Simulation summary

KCdCrBr6 [P312] (+1% biaxial strain in the (0001) plane, other dimensions held) was studied in PBEsol, where its magnetic moment equals 0.33 μB per atom. Within PBEsol, In2Ga2PSb3 [P3m1, No. 156] is found to have a shear modulus (Hill average) of 23.41 GPa, a Young's modulus (Hill average) of 60.58 GPa, an elastic constant C11 of 78.34 GPa, an elastic constant C12 of 35.55 GPa, an elastic constant C13 of 27.06 GPa and an elastic constant C33 of 106.1 GPa. Within PBEsol, Sc2InO [R-3m, No. 166] is found to have a density of states within about 0.2 eV of the Fermi level of 0.297 states/eV per atom and a mean Fermi velocity of 5.030 10⁵ m/s. Within MS-B86bl, RbCrI3 [C2/m] is found to have a magnetic moment of 0.80 μB per atom. SnH2F2 [C2/c, No. 15] (at 4 GPa) was studied in DD-RSH-CAM, where its computed band gap equals 7.36 eV. PbCdTe2 [P3m1, No. 156] was studied in LDA (remark: doubtful), where its hole mass (harmonic mean over directions) equals 0.410 m_e. Within LDA, Cs5CuAs2 [R-3m, No. 166] is found to have an electron effective mass of 0.18 electron masses. Lu3ScSb4 [Pm-3m, No. 221] (uniaxially strained by -1.5% along [111]) was studied in PET-OMAD-S+D3(BJ) (machine-learned potential), where its volume equals 25.6 Å³ per atom. Within PBEsol, Hf2AuNiCu2In2 [P-4m2, No. 115] is found to have a bulk modulus of 148 GPa. Within PBEsol, PrAg7O12 [Im-3, No. 204] is found to have a volume of 11.9 Å³ per atom. LuNbO4 [P2/c, No. 13] was studied in r2SCAN, where its elastic Debye temperature equals 444.6 K. Within CAM-B3LYP, CaZn7O8 [P3m1, No. 156] is found to have a computed band gap of 5.84 eV.